DFT results

crystal; space group; functional; remark; E_f [eV per atom]
AgCaAsO4; I-4; MACE-MPA-0 (machine-learned potential); -; -1.75
Ca3BSbO3; P63/mmc; MACE-MPA-0+D3(BJ) (machine-learned potential); -; -2.50
CoNiCu; P4mm; HSE06 hybrid DFT; -; -0.02
magnesium gallium selenide; R-3m; vdW-DF3-opt2; -; -0.76
Zr2TiHfS6Se2; Cm; r2SCAN meta-GGA; doubtful: it includes the strain energy of another functional's geometry; -1.66
BiLi2K; Pmmn; DFT (PBEsol); -; -0.50
RhCaGe3; I4mm; rSCAN; doubtful: it includes the strain energy of another functional's geometry; -0.55
Zn2AuNiSr; Cmcm; BLYP; -; -0.47
Lu4Te3S3; Pm; DFT (PBEsol); -; -1.61
GaAl2B2P5; Cm; HSE06 hybrid DFT; -; -0.40
Nb4C3; I4/mmm; DFT (PBEsol); -; -0.60
AlInNb4C2; P-6m2; MACE-MPA-0 (machine-learned potential); -; -0.50